Simulation summary

At the transition-state theory on RPBE//r2SCAN+rVV10 level, the etch step (*Si)GeF3 + HF(g) → *SiH + GeF4(g) (HF breaking the last Ge-Si back bond; once the site has reacted with 2 HF) on Si0.5Ge0.5(100)-(2×1), with one H on each dimer atom (at the Ge that starts bonded to F at 1.73, F at 1.75, F at 1.75 and Si at 2.39 Å, whose 2.39 Å bond breaks, 1.22 nm² cell) (remark: r2SCAN+rVV10 missed its lab check on barriers; one random arrangement of the alloy) shows a log10 of the rate of crossing the barrier in s⁻¹ (from the gas at 1 Torr, per free site, 25 °C) of -30.0, a log10 of the rate of crossing the barrier in s⁻¹ (from the gas at 1 Torr, per free site, 250 °C) of -15.9 and a log10 of the rate of crossing the barrier in s⁻¹ (from the gas at 1 Torr, per free site, 600 °C) of -8.3. According to r2SCAN on r2SCAN+rVV10 geometries, a surface O atom (bonded to H and 2 Hf; accepting an H bond from O, donating an H bond to O; 0.2 Å below the adsorbate-free surface's top heavy atom) beside reacted hexafluoroacetylacetone (enol) (split into C5HF6O2 (on Hf) and H (on O)) on hydroxylated m-HfO2(001) at a bridging OH coverage of 7.6 nm⁻² (adsorption density 0.95 nm⁻²) (remark: other products may be lower) has a Bader charge of O (ground state) of -1.37 e and a Bader charge of O (with the core hole, counting its charge) of -0.85 e.